formula; space group; functional; remark; highest Γ-point phonon frequency [cm⁻¹]
TiAu2; I4/mmm; DFT-PBEsol; without LO-TO splitting; 228
orthorhombic In3GaNAs3; Pmm2; WC; without LO-TO splitting; 393